crystal	symmetry	system	theory	surface energy γ [J/m^2]
filled β-Mn-type Mo3Pd2N	-	(001) surface, 6.8 Å film	PET-MAD-S 1.6 (machine-learned potential)	2.82
GePbC	#164	(11-20) surface, 5.8 Å film	DFT-PBEsol	0.84